DFT results

O interstitial in amorphous In-Ga-Zn-O (In:Ga:Zn = 2:1:2), site average; HISS + transition-state theory with r²SCAN prefactors (remark: a learned potential made the glass; not checked against measurements; it may sooner change its charge at most sites; a lower hop is often missed); log10 of the lowest-barrier hop's rate per second (charge 0, the O-O bond passes to another pair of O, at 100 °C): -10.0; log10 of the lowest-barrier hop's rate per second (charge 0, the O-O bond passes to another pair of O, at 250 °C): -3.4; log10 of the lowest-barrier hop's rate per second (charge 0, the O-O bond passes to another pair of O, at 400 °C): 0.3
V_O in a-In-Ga-O (In:Ga = 2:1), site average; HISS + transition-state theory with r²SCAN prefactors (remark: a learned potential made the glass; not checked against measurements; leaves out hops that are too fast for the theory, which lowers the mean); log10 of the lowest-barrier hop's rate per second (charge +2, the vacancy moves, at 100 °C): 4.1; log10 of the lowest-barrier hop's rate per second (charge +2, the vacancy moves, at 250 °C): 6.6